Relaxed structures from a DFT study of these cases:
- a Ge dangling bond (backed by two Si and one Ge) with added Cl near the interface of SiO2 on relaxed Si0.25Ge0.75(001)
- a Ge dangling bond (backed by two Si and one Ge) near the interface of SiO2 on relaxed Si0.25Ge0.75(001)

They can include metastable forms and reference structures, such as a clean host or a free molecule. Learned potentials proposed many of the starting structures, and made any amorphous part.

A periodic cell (ClGe70H3O72Si66), relaxed in HSE06:
212
Lattice="11.2212 0 0 0 11.2212 0 0.0683 0.5976 30.4881" pbc="T T T"
O 10.569 5.574 0.118
O 11.138 0.308 0.372
Ge 6.679 1.168 0.499
Ge 1.674 7.419 0.489
O 5.378 9.292 0.466
O 3.585 11.114 0.457
Si 4.802 4.826 0.728
Si 6.688 6.378 0.742
Si 0.972 1.479 0.805
Si 10.087 10.364 0.834
Si 9.639 4.498 0.902
Si 5.886 8.369 1.722
Si 2.764 0.378 1.82
Ge 5.675 2.932 1.927
Ge 2.91 5.816 1.879
Ge 8.345 0.185 2.032
Ge 0.106 8.639 1.967
Ge 11.062 3.037 2.107
Ge 8.316 5.75 2.339
Ge 4.175 1.607 3.329
Ge 1.463 4.405 3.336
Ge 4.301 7.267 3.287
Ge 7.052 9.818 3.325
Ge 1.585 10.028 3.316
Ge 9.867 7.275 3.429
Ge 9.713 1.597 3.514
Ge 7.012 4.185 3.59
Ge 0.039 0.137 4.743
Si 2.919 8.627 4.745
Ge 5.588 11.306 4.684
Si 2.833 3.007 4.759
Ge 5.571 5.746 4.787
Ge 0.034 5.784 4.778
Si 8.481 8.614 4.829
Si 8.441 2.939 4.988
Ge 1.439 1.595 6.131
Ge 1.477 7.225 6.121
Ge 7.064 7.167 6.141
Ge 6.997 1.485 6.186
Si 4.178 4.365 6.172
Si 9.861 4.382 6.198
Si 4.233 9.976 6.154
Si 9.86 9.983 6.169
Ge 2.849 0.158 7.542
Ge 5.591 2.961 7.547
Ge 5.635 8.595 7.534
Ge 0.029 2.984 7.561
Ge 2.822 5.774 7.56
Ge 8.461 5.766 7.575
Ge 0.031 8.597 7.556
Ge 8.465 11.345 7.577
Ge 4.206 1.58 9.008
Ge 9.843 1.579 8.986
Ge 7.051 4.334 8.98
Ge 1.436 4.36 8.996
Ge 4.224 7.199 8.971
Ge 9.833 7.2 9.002
Ge 1.457 9.973 8.997
Ge 7.054 9.952 8.993
Si 2.839 2.996 10.389
Si 8.472 2.973 10.376
Ge 11.215 5.74 10.397
Ge 5.609 5.754 10.369
Si 2.859 8.585 10.388
Si 8.435 8.591 10.389
Ge 0.026 11.38 10.405
Ge 5.641 11.377 10.398
Si 4.239 9.963 11.75
Si 9.807 9.969 11.728
Ge 1.464 1.61 11.792
Ge 7.088 1.602 11.78
Si 9.819 4.331 11.772
Si 4.2 4.371 11.75
Ge 1.451 7.155 11.751
Ge 7.028 7.183 11.761
Ge 5.641 3.054 13.13
Ge 8.42 5.726 13.136
Ge 11.181 8.551 13.07
Ge 2.908 11.384 13.144
Ge 11.241 3.012 13.207
Ge 2.823 5.713 13.202
Ge 5.587 8.573 13.183
Ge 8.494 11.374 13.177
Ge 1.392 9.952 14.408
Ge 9.831 7.106 14.536
Ge 4.343 1.608 14.563
Ge 9.861 1.599 14.636
Ge 4.137 7.187 14.632
Ge 7.094 9.924 14.563
Ge 1.449 4.33 14.728
Ge 6.968 4.465 14.651
Si 8.383 3.005 15.934
Si 8.513 8.542 15.926
Si 2.661 8.597 15.908
Ge 0.115 11.348 15.947
Si 2.898 2.864 16.037
Ge 5.758 11.368 15.971
Ge 11.252 5.847 16.107
Ge 5.564 5.925 16.142
Ge 3.782 10.369 17.013
Si 2.073 0.864 17.129
Si 10.316 9.529 17.105
Si 7.204 1.547 17.324
Si 0.836 7.85 17.26
Si 4.263 4.297 17.38
Ge 9.765 4.327 17.406
Si 7.044 7.428 17.425
Cl 11.042 2.747 18.198
O 8.369 0.883 18.289
O 7.723 6.348 18.423
O 6.468 8.592 18.445
Si 5.567 2.684 18.527
O 3.299 5.073 18.499
H 4.003 9.995 18.475
O 9.886 9.961 18.636
O 1.94 0.8 18.793
O 1.031 7.703 18.904
O 4.424 1.603 18.99
Si 8.857 5.563 19.253
Si 8.998 11.088 19.379
Si 2.993 1.584 19.738
O 0.914 5.225 19.673
Si 2.403 4.627 19.775
O 9.964 6.622 19.783
O 2.376 3.047 19.911
O 6.274 3.214 19.882
Si 0.345 6.707 19.981
Si 6.639 9.175 19.951
O 7.713 10.369 20.057
O 9.953 0.608 20.476
O 8.159 4.87 20.541
O 5.202 9.713 20.496
Si 6.717 4.277 20.99
O 7.119 8.009 20.986
O 5.58 5.419 21.058
O 3.246 0.979 21.196
O 2.988 5.164 21.167
O 3.997 7.528 21.289
O 0.672 7.164 21.489
Si 4.232 5.993 21.721
Si 4.429 9.013 21.746
Si 10.58 11.481 21.938
O 3.131 9.832 22.222
O 10.111 9.962 22.184
O 0.972 11.493 22.158
O 6.849 3.485 22.375
Si 2.573 11.353 22.38
Si 6.939 8.009 22.599
O 5.556 8.819 22.921
O 9.931 1.25 23.03
Si 0.51 6.907 23.072
O 6.894 6.5 23.157
O 4.222 5.84 23.328
O 8.168 8.691 23.335
O 11.025 5.49 23.383
Si 9.683 9.15 23.495
O 10.757 7.996 23.732
O 3.098 0.655 23.819
O 1.932 6.999 23.815
Si 6.579 3.051 23.9
O 5.213 2.216 24.056
O 7.74 2.027 24.343
Si 9.349 1.961 24.353
O 9.89 3.456 24.378
Si 3.209 6.309 24.501
Si 10.143 5.003 24.645
Si 7.17 5.929 24.65
O 6.562 4.427 24.774
O 8.768 5.832 24.823
O 9.657 10.063 24.79
Si 4.095 1.384 24.869
O 2.802 5.016 25.359
O 3.932 7.39 25.453
O 9.809 1.213 25.712
O 3.215 2.45 25.69
O 6.526 6.99 25.704
O 4.764 11.583 25.95
O 10.969 5.18 26.013
Si 10.22 10.903 26.004
O 0.612 10.769 26.112
Si 3.229 3.881 26.412
Si 5.196 7.597 26.44
O 5.226 9.163 26.865
O 4.66 4.202 27.081
Si 4.512 10.585 27.215
O 9.581 10.298 27.361
O 2.905 10.436 27.366
Si 1.423 11.025 27.493
O 2.194 3.839 27.623
Si 10.731 5.086 27.597
O 1.325 1.378 27.793
O 5.023 6.721 27.789
O 9.23 5.586 27.959
O 10.945 3.559 28.134
Si 5.245 5.174 28.224
O 6.803 4.763 28.349
O 0.582 6.09 28.29
Si 1.176 2.864 28.378
Si 10.305 9.753 28.698
O 0.64 10.233 28.669
O 5.035 11.159 28.656
O 10.351 8.157 28.869
Si 8.074 5.435 29.074
Si 0.178 7.081 29.509
H 7.433 2.317 29.742
O 4.524 4.988 29.657
O 7.536 6.83 29.749
O 1.552 2.827 29.94
O 9.501 10.384 29.941
O 8.673 4.48 30.257
Si 5.102 11.331 30.291
H 2.748 9.036 30.444
